Computed values

Calculations on tetragonal Rh2CrSn (P4/mmm) with r²SCAN yield a mean Bader effective charge Q_B of Rh of -0.75 e, a mean Bader effective charge Q_B of Cr of 0.91 e and a mean Bader effective charge Q_B of Sn of 0.60 e.
With r²SCAN, we obtain for cubic Ba4Bi3InO12 (Im-3m) a mean Bader effective charge Q_B of Ba of 1.61 e, a mean Bader effective charge Q_B of Bi of 2.36 e, a mean Bader effective charge Q_B of In of 1.96 e and a mean Bader effective charge Q_B of O of -1.29 e.